Simulation summary

trigonal TlPdTeO₆ (space group #163) by DFT (r2SCAN) => mean Bader charge on thallium atoms 1.51 e, mean Bader charge on palladium atoms 1.44 e, mean Bader charge on tellurium atoms 3.29 e, mean Bader charge on oxygen atoms -1.04 e